When a Ti atom (bonded to 4 Cl, and to O of the surface) of intact adsorbed TiCl4 on hydroxylated anatase TiO2(001), with 4.7 terminal OH per nm² (coverage 0.78 per nm²) is calculated with r²SCAN ΔSCF on r²SCAN+rVV10 geometries (remark: its lab check passed, but had no case like this; the real surface's full reconstruction is left out; a bond of the surface opens; less sure for a transition metal in a compound), the Ti 2p3/2 XPS shift due to initial-state effects, measured from the substrate's own peak is -0.10 eV.